| Compound | Space group | System | Theory | Remark | Result | experiment |
|---|---|---|---|---|---|---|
| CoNiCu2 | P3m1 | neutral vacant cobalt site, 36-atom host supercell, chemical potentials taken from the elemental phases | DFT (r2SCAN) | - | E_form 1.57 eV | - |
| alpha-Zr2N2S | - | carbon substitutional on nitrogen, 1 out of 12 | DFT (r2SCAN) | - | lattice parameter a 3.627 Å; cell length c 6.451 Å; ⟨d⟩ from the doped site to its 4 NNs 2.181 Å; relative change in volume per atom 0.622 % | - |
| Ga7P4As2Sb | R3m | magnesium substitutional on gallium (site 3 of 7), 1 out of 21 | hybrid DFT (HSE06) | - | theoretical max. energy gap near E_F 0.567 eV; theoretical E_gap (HOMO-LUMO) 0.000 eV | - |
| Ir2AuZn3 | P2/m | - | PET-OMAD-S (machine-learned potential) | - | Voigt–Reuss–Hill shear modulus 69.28 GPa; E_VRH 185.7 GPa; Poisson's ratio ν_H in the Hill approximation 0.340; polycrystalline P-wave velocity 4.291 km s⁻¹; polycrystalline transverse sound velocity 2.113 km s⁻¹; Debye temperature from elastic constants 294.0 K | - |
| (100)-oriented ordered Hg0.4Zn0.6Se surface | Imm2 | d_slab = 8.2 Å | SCAN+rVV10 | - | ionization potential (IP) 5.80 eV | - |
| (010)-oriented LiP surface | P21/c | d_slab = 9.8 Å | DFT (r2SCAN) | - | work function 4.31 eV | - |
| FrAgSnCl5F | P1 | - | r²SCAN+SOC | - | average volume per atom 31.6 Å^3/atom | - |
| CdIn2Se4 | I-42m | neutral Cd vacancy, 28-atom cell, from the pure elements | PET-OMat-S (machine-learned potential) | doubtful: the cell, or its vacuum, may be too small for this result | E_form 2.65 eV | - |
| SrPd4Si | Pmma | barium substitutional on strontium, 1 out of 4 | r²SCAN+SOC | - | energy of substitution 0.36 eV | - |
| BaCaAsF | - | (101) film, about 8 Å thick (on the ordered crystal's own axes), with Cd for the outermost Ca | hybrid DFT (HSE06) | - | ionization potential (IP) 4.39 eV | - |
| YMn2Ga4 | I4/mmm | - | DFT (r2SCAN) | - | theoretical electronic band gap 0.00 eV | - |
| Ta2V3W | R-3m | - | HSE12s | - | average volume per atom 15.3 Å^3/atom | - |
| RhZn2Al6 | P31m | neutral Al vacancy (4-fold site), 27-atom cell, from the pure elements | r²SCAN+D3(BJ) | - | E_form 1.28 eV | - |
| PtOF2 | - | two-dimensional crystal | SOGGA | - | ionization potential (IP) 8.57 eV | - |
| (001)-oriented BaAuGe2 surface | Cmcm | d_slab = 11.2 Å | DFT (r2SCAN) | - | DOS within ~0.2 eV of E_F 0.461 states/eV per atom | - |
| BaUO4 | Pbcm | strontium substitutional on barium, 1 out of 4 | hybrid DFT (HSE06) | - | lattice parameter a 5.692 Å; b lattice parameter 8.106 Å; cell length c 8.202 Å; ⟨d⟩ from the doped site to its 9 NNs 2.766 Å; relative change in volume per atom -2.184 % | - |
| Mn5Si3 | P63/mcm | cobalt substitutional on manganese (15-fold site), 1 out of 20 | HSEsol | doubtful: the cells may be in different spin or electronic states, so their differences needn't come from the stated change | total spin moment per cell 61.19 μ_B | - |
| CaTlI3 | - | lead substitutional on thallium in a sheet, 1 out of 6 | hybrid DFT (HSE06) | - | conduction band minimum below the vacuum level 2.77 eV | - |
| (11-20)-oriented Cd4ZnSSe4 surface | R3m | d_slab = 4.2 Å | HISS | - | theoretical electronic band gap 3.26 eV | - |
| In2AlGa2P3S3 | Pmm2 | - | DFT (r2SCAN) | - | average volume per atom 23.2 Å^3/atom | - |
| kyanite (Al2SiO5) | P-1 | indium substitutional on aluminum (site 2 of 4), 1 out of 8 | evGW0@r²SCAN | - | theoretical max. energy gap near E_F 8.129 eV; theoretical E_gap (HOMO-LUMO) 8.129 eV | undoped Al2SiO5 (kyanite, P-1): band gap = 9.4 eV (300 K, normal-incidence specular reflectance) |
| (001)-oriented ordered Ga0.5Al0.5Cl2 surface | P21/c | d_slab = 14.1 Å | vdW-DF3-opt2 | - | conduction band minimum below the vacuum level 2.96 eV | - |
| HfWSi | Pnma | tantalum substitutional on hafnium, 1 out of 8 | AM05 | - | DOS within ~0.4 eV of E_F 0.441 states/eV per atom | - |
| (100)-oriented CoGe surface | Pnma | d_slab = 10.7 Å | DFT (r2SCAN) | - | degree of spin polarisation around E_F -31.18 %; maximum local spin moment 1.686 μ_B | - |
| (11-20)-oriented NaLuPo2 surface | R-3m | d_slab = 8.8 Å | DFT (PBEsol) | - | ionization potential (IP) 4.65 eV | - |
| TiTe2 | P63mc | neutral H interstitial, 24-atom cell | r²SCAN+D3(BJ) | - | displacement d_max of the most displaced host atom 0.295 Å | - |
| CuCoAs | P4/nmm | neutral vacant arsenic site, 24-atom host supercell, chemical potentials taken from the elemental phases | DFT (PBEsol) | - | E_form 2.01 eV | - |
| TiPdNiSn | F-43m | (110) surface, 4.4 Å film | WC | - | work function 4.19 eV | - |
| Al2Ga2Se3S2 | Cm | - | MS0 | - | theoretical electronic band gap 0.00 eV | - |
| RaAl2Te4 | I422 | potassium substitutional on radium, 1 out of 4 | hybrid DFT (HSE06) | - | energy of substitution 3.03 eV | - |
| AgCdInSe3 | Cm | (010) surface, 6.4 Å film | HSE12s | - | conduction band minimum below the vacuum level 4.08 eV | - |
| TaNbC2 | P31m | neutral Ta interstitial, 36-atom cell, from the pure elements | DFT (r2SCAN) | - | E_form 0.85 eV | - |